Relaxed structures from a DFT study of the reaction SiH3CH3* → CH3* + SiH3* on Si-terminated MnP-type RhSi(011) (axes b < a < c) precovered with 4.4 CH2CHCH2 per nm²

They can include metastable forms and reference structures, such as a clean host or a free molecule. Learned potentials proposed many of the starting structures, and made any amorphous part.

A slab (C21H35Rh48Si48), relaxed in rev-vdW-DF2 with the first 48 atoms held:
152
Lattice="13.2151 0 0 -5.5688 11.9845 0 0 0 25" pbc="T T F"
Si 12.645 1.027 6
Si 5.431 1.414 6
Si 7.949 4.023 6
Si 0.735 4.41 6
Si 3.253 7.019 6
Si 9.255 7.406 6
Si -1.443 10.016 6
Si 4.559 10.403 6
Rh 10.353 0.718 6.726
Rh 1.421 2.201 6.726
Rh 5.657 3.714 6.726
Rh 9.94 5.197 6.726
Rh 0.961 6.71 6.726
Rh 5.244 8.194 6.726
Rh -3.735 9.707 6.726
Rh 0.548 11.19 6.726
Rh 3.475 0.243 6.992
Rh 7.711 1.756 6.992
Rh -1.221 3.239 6.992
Rh 3.015 4.752 6.992
Rh 7.298 6.235 6.992
Rh -1.681 7.748 6.992
Rh 2.602 9.231 6.992
Rh 6.838 10.744 6.992
Si 3.701 2.543 7.718
Si 9.702 2.93 7.718
Si -0.995 5.539 7.718
Si 5.006 5.926 7.718
Si 7.524 8.535 7.718
Si 0.31 8.922 7.718
Si 2.828 11.531 7.718
Si -4.386 11.918 7.718
Si 0.161 2.173 8.795
Si 6.162 2.559 8.795
Si 8.68 5.169 8.795
Si 1.466 5.556 8.795
Si 3.984 8.165 8.795
Si -3.23 8.552 8.795
Si -0.712 11.161 8.795
Si 5.289 11.548 8.795
Rh 6.848 0.35 9.521
Rh 11.084 1.863 9.521
Rh 2.152 3.346 9.521
Rh 6.388 4.859 9.521
Rh -2.544 6.343 9.521
Rh 1.692 7.856 9.521
Rh 5.975 9.339 9.521
Rh -3.004 10.852 9.521
Rh 4.244 1.4 9.704
Rh 8.435 2.932 9.71
Rh -0.448 4.406 9.745
Rh 8.067 7.401 9.708
Rh -0.95 8.933 9.697
Rh 3.756 5.949 9.753
Rh 3.361 10.38 9.757
Rh 7.55 11.904 9.772
Si -0.287 6.721 10.449
Si 9.113 0.727 10.478
Si 1.969 1.073 10.457
Si 4.416 3.719 10.485
Si 10.463 4.07 10.477
Si 5.786 7.086 10.456
Si 8.209 9.718 10.532
Si 1.079 10.068 10.492
Si 5.674 0.423 11.697
Si 11.637 0.794 11.734
Si 0.951 3.382 11.718
Si 6.936 3.795 11.694
Si 9.449 6.406 11.706
Si 2.196 6.751 11.681
Si 4.837 9.406 11.664
Si -2.413 9.796 11.675
Rh -1.713 7.567 12.122
Rh 3.349 0.173 12.175
Rh 7.729 1.586 12.197
Rh -1.397 3.135 12.193
Rh 2.998 4.542 12.211
Rh 7.121 6.158 12.155
Rh 0.704 1.101 12.387
Rh 4.987 2.589 12.426
Rh 9.198 4.119 12.429
Rh 0.231 5.537 12.445
Rh 4.426 7.062 12.436
Rh 8.829 8.599 12.436
Rh 2.508 9.075 12.361
Rh -0.157 10.116 12.43
Rh 4.105 11.579 12.425
Rh 6.828 10.591 12.498
Si -2.051 5.307 13.22
Si 0.436 7.911 13.214
Si 6.544 8.231 13.245
Si -4.013 10.925 13.23
Si 9.915 1.926 13.319
Si 2.686 2.313 13.283
Si 5.253 4.891 13.284
Si 1.785 11.363 13.274
C 3.36 8.947 14.394
C 4.255 7.795 14.485
H 3.889 9.894 14.567
H 12.354 0.366 14.715
H 7.831 4.061 14.686
C -0.069 5.918 14.74
C 6.646 11.275 14.815
H 0.581 5.045 14.865
H 3.771 6.881 14.866
C -1.523 5.699 15.025
C 0.542 7.235 15.029
C 5.663 8.053 14.955
H 2.464 8.884 15.016
H 5.625 10.954 15.029
C 5.753 4.585 15.146
C 2.348 2.339 15.188
C 7.709 10.495 15.228
C -4.098 10.89 15.169
C 1.573 11.472 15.197
C 10.006 2.001 15.254
H 5.401 3.558 15.349
H 1.597 7.132 15.323
H 1.344 1.921 15.37
H -1.162 2.83 15.382
H 9.374 2.891 15.447
C 7.221 4.663 15.376
H -2.03 6.597 15.406
H 6.111 7.169 15.428
H 7.081 1.676 15.45
H 7.519 9.457 15.503
H 0.99 10.601 15.54
H -3.892 11.9 15.537
H 3.087 1.6 15.556
H -3.409 10.158 15.607
H 2.595 11.369 15.607
C 6.535 0.755 15.685
H 9.473 1.149 15.707
H 3.395 4.215 15.68
H -1.691 4.849 15.704
H 5.708 8.892 15.666
H 5.211 5.262 15.828
H -0.009 7.85 15.758
C 11.329 2.203 15.918
C 2.506 3.628 15.916
C 7.847 5.384 16.314
C 5.401 0.838 16.391
H 8.936 5.381 16.398
H -0.747 11.931 16.649
H 5.028 1.795 16.76
C 1.653 4.116 16.825
H 7.297 5.993 17.037
C 11.679 1.66 17.09
H 0.738 3.587 17.103
H 1.838 5.071 17.322
H -0.553 1.828 17.533
H 10.995 1.011 17.644
